Simulation summary

trigonal BaMg$_5$As$_4$ [P$\bar{3}$m1, No. 164] / r2SCAN / λ (r2SCAN, 0.1 holes/atom): 0.30 / r2SCAN logarithmically averaged phonon energy ħω_log at a doping of 0.1 holes per atom: 13.7 meV / T$_c$ (anisotropic, r2SCAN, 0.1 holes/atom): 0.0 K / superconducting T$_c$ at 0.1 holes/atom (r2SCAN): 0.0 K
orthorhombic AgSbS [Pnma, No. 62] / r2SCAN / λ (r2SCAN, 0.1 holes/atom): 0.28 / r2SCAN logarithmically averaged phonon energy ħω_log at a doping of 0.1 holes per atom: 7.4 meV / T$_c$ (anisotropic, r2SCAN, 0.1 holes/atom): 0.0 K / superconducting T$_c$ at 0.1 holes/atom (r2SCAN): 0.0 K
stannite Cu$_2$CdSnS$_4$ [I$\bar{4}$2m, No. 121] / r2SCAN / λ (r2SCAN, 0.1 holes/atom): 0.18 / r2SCAN logarithmically averaged phonon energy ħω_log at a doping of 0.1 holes per atom: 13.3 meV / T$_c$ (anisotropic, r2SCAN, 0.1 holes/atom): 0.0 K / superconducting T$_c$ at 0.1 holes/atom (r2SCAN): 0.0 K
tetragonal CuIn$_2$PS$_2$ [I$\bar{4}$m2, No. 119] / r2SCAN / λ (r2SCAN, 0.1 holes/atom): 0.21 / r2SCAN logarithmically averaged phonon energy ħω_log at a doping of 0.1 holes per atom: 8.0 meV / T$_c$ (anisotropic, r2SCAN, 0.1 holes/atom): 0.0 K / superconducting T$_c$ at 0.1 holes/atom (r2SCAN): 0.0 K
rock-salt YN [Fm$\bar{3}$m, No. 225] / r2SCAN / λ (r2SCAN, 0.1 holes/atom): 0.25 / r2SCAN logarithmically averaged phonon energy ħω_log at a doping of 0.1 holes per atom: 35.0 meV / T$_c$ (anisotropic, r2SCAN, 0.1 holes/atom): 0.0 K / superconducting T$_c$ at 0.1 holes/atom (r2SCAN): 0.0 K
tetragonal Ba$_9$Ge$_4$O [I4/m, No. 87] / r2SCAN / λ (r2SCAN, 0.1 holes/atom): 0.66 / r2SCAN logarithmically averaged phonon energy ħω_log at a doping of 0.1 holes per atom: 7.4 meV / T$_c$ (anisotropic, r2SCAN, 0.1 holes/atom): 2.7 K / superconducting T$_c$ at 0.1 holes/atom (r2SCAN): 2.4 K
tetragonal Ba$_8$AuBi$_5$ [I$\bar{4}$, No. 82] / r2SCAN / λ (r2SCAN, 0.1 holes/atom): 0.59 / r2SCAN logarithmically averaged phonon energy ħω_log at a doping of 0.1 holes per atom: 5.9 meV / T$_c$ (anisotropic, r2SCAN, 0.1 holes/atom): 1.5 K / superconducting T$_c$ at 0.1 holes/atom (r2SCAN): 1.4 K
tetragonal Ag$_2$CdSiTe$_4$ [I$\bar{4}$2m, No. 121] / r2SCAN / λ (r2SCAN, 0.1 holes/atom): 0.35 / r2SCAN logarithmically averaged phonon energy ħω_log at a doping of 0.1 holes per atom: 6.2 meV / T$_c$ (anisotropic, r2SCAN, 0.1 holes/atom): 0.0 K / superconducting T$_c$ at 0.1 holes/atom (r2SCAN): 0.0 K
tetragonal CuIn$_2$AsTe$_2$ [I$\bar{4}$m2, No. 119] / r2SCAN / λ (r2SCAN, 0.1 holes/atom): 0.21 / r2SCAN logarithmically averaged phonon energy ħω_log at a doping of 0.1 holes per atom: 8.1 meV / T$_c$ (anisotropic, r2SCAN, 0.1 holes/atom): 0.0 K / superconducting T$_c$ at 0.1 holes/atom (r2SCAN): 0.0 K
monoclinic Zn$_2$Si$_2$As$_3$P [C2, No. 5] / r2SCAN / λ (r2SCAN, 0.1 holes/atom): 0.47 / r2SCAN logarithmically averaged phonon energy ħω_log at a doping of 0.1 holes per atom: 17.5 meV / T$_c$ (anisotropic, r2SCAN, 0.1 holes/atom): 1.7 K / superconducting T$_c$ at 0.1 holes/atom (r2SCAN): 1.6 K
rhombohedral InS [R3m, No. 160] / r2SCAN / λ (r2SCAN, 0.1 holes/atom): 0.48 / r2SCAN logarithmically averaged phonon energy ħω_log at a doping of 0.1 holes per atom: 9.8 meV / T$_c$ (anisotropic, r2SCAN, 0.1 holes/atom): 1.1 K / superconducting T$_c$ at 0.1 holes/atom (r2SCAN): 1.0 K
CuCdAlTe3 [Cm] / r2SCAN / λ (r2SCAN, 0.1 holes/atom): 0.23 / r2SCAN logarithmically averaged phonon energy ħω_log at a doping of 0.1 holes per atom: 8.0 meV / T$_c$ (anisotropic, r2SCAN, 0.1 holes/atom): 0.0 K / superconducting T$_c$ at 0.1 holes/atom (r2SCAN): 0.0 K
rhombohedral GaTe [R3m, No. 160] / r2SCAN / λ (r2SCAN, 0.1 holes/atom): 0.25 / r2SCAN logarithmically averaged phonon energy ħω_log at a doping of 0.1 holes per atom: 9.7 meV / T$_c$ (anisotropic, r2SCAN, 0.1 holes/atom): 0.0 K / superconducting T$_c$ at 0.1 holes/atom (r2SCAN): 0.0 K
hexagonal Te$_2$Se [P6$_3$mc, No. 186] / r2SCAN / λ (r2SCAN, 0.1 holes/atom): 0.62 / r2SCAN logarithmically averaged phonon energy ħω_log at a doping of 0.1 holes per atom: 6.6 meV / T$_c$ (anisotropic, r2SCAN, 0.1 holes/atom): 1.8 K / superconducting T$_c$ at 0.1 holes/atom (r2SCAN): 1.7 K
tetragonal MgHgCd$_2$S$_4$ [I$\bar{4}$2m, No. 121] / r2SCAN / λ (r2SCAN, 0.1 holes/atom): 0.26 / r2SCAN logarithmically averaged phonon energy ħω_log at a doping of 0.1 holes per atom: 8.3 meV / T$_c$ (anisotropic, r2SCAN, 0.1 holes/atom): 0.0 K / superconducting T$_c$ at 0.1 holes/atom (r2SCAN): 0.0 K
monoclinic CdZn$_2$S$_3$ [Cc, No. 9] / r2SCAN / λ (r2SCAN, 0.1 holes/atom): 0.18 / r2SCAN logarithmically averaged phonon energy ħω_log at a doping of 0.1 holes per atom: 13.6 meV / T$_c$ (anisotropic, r2SCAN, 0.1 holes/atom): 0.0 K / superconducting T$_c$ at 0.1 holes/atom (r2SCAN): 0.0 K
rhombohedral CdIn$_4$As$_4$Se [R3m, No. 160] / r2SCAN / λ (r2SCAN, 0.1 holes/atom): 0.31 / r2SCAN logarithmically averaged phonon energy ħω_log at a doping of 0.1 holes per atom: 9.9 meV / T$_c$ (anisotropic, r2SCAN, 0.1 holes/atom): 0.0 K / superconducting T$_c$ at 0.1 holes/atom (r2SCAN): 0.0 K
Ga7AlSb8 [F-43m] / r2SCAN / λ (r2SCAN, 0.1 holes/atom): 0.31 / r2SCAN logarithmically averaged phonon energy ħω_log at a doping of 0.1 holes per atom: 13.2 meV / T$_c$ (anisotropic, r2SCAN, 0.1 holes/atom): 0.0 K / superconducting T$_c$ at 0.1 holes/atom (r2SCAN): 0.0 K
tetragonal In$_2$SnTe [I$\bar{4}$2d, No. 122] / r2SCAN / λ (r2SCAN, 0.1 holes/atom): 0.77 / r2SCAN logarithmically averaged phonon energy ħω_log at a doping of 0.1 holes per atom: 5.5 meV / T$_c$ (anisotropic, r2SCAN, 0.1 holes/atom): 2.4 K / superconducting T$_c$ at 0.1 holes/atom (r2SCAN): 2.4 K
hexagonal GeSb4Te7 [P-3m1] / r2SCAN / λ (r2SCAN, 0.1 holes/atom): 0.69 / r2SCAN logarithmically averaged phonon energy ħω_log at a doping of 0.1 holes per atom: 6.9 meV / T$_c$ (anisotropic, r2SCAN, 0.1 holes/atom): 2.6 K / superconducting T$_c$ at 0.1 holes/atom (r2SCAN): 2.6 K
monoclinic Cu$_2$HgGeSeS$_3$ [Cm, No. 8] / r2SCAN / λ (r2SCAN, 0.1 holes/atom): 0.26 / r2SCAN logarithmically averaged phonon energy ħω_log at a doping of 0.1 holes per atom: 12.5 meV / T$_c$ (anisotropic, r2SCAN, 0.1 holes/atom): 0.0 K / superconducting T$_c$ at 0.1 holes/atom (r2SCAN): 0.0 K
monoclinic Cu$_2$In$_2$SeS$_3$ [C2, No. 5] / r2SCAN / λ (r2SCAN, 0.1 holes/atom): 0.18 / r2SCAN logarithmically averaged phonon energy ħω_log at a doping of 0.1 holes per atom: 12.6 meV / T$_c$ (anisotropic, r2SCAN, 0.1 holes/atom): 0.0 K / superconducting T$_c$ at 0.1 holes/atom (r2SCAN): 0.0 K
orthorhombic CsNdCdTe$_3$ [Cmcm, No. 63] / r2SCAN / λ (r2SCAN, 0.1 holes/atom): 0.24 / r2SCAN logarithmically averaged phonon energy ħω_log at a doping of 0.1 holes per atom: 5.8 meV / T$_c$ (anisotropic, r2SCAN, 0.1 holes/atom): 0.0 K / superconducting T$_c$ at 0.1 holes/atom (r2SCAN): 0.0 K
monoclinic Cu$_2$In$_2$TeS$_3$ [C2, No. 5] / r2SCAN / λ (r2SCAN, 0.1 holes/atom): 0.22 / r2SCAN logarithmically averaged phonon energy ħω_log at a doping of 0.1 holes per atom: 12.8 meV / T$_c$ (anisotropic, r2SCAN, 0.1 holes/atom): 0.0 K / superconducting T$_c$ at 0.1 holes/atom (r2SCAN): 0.0 K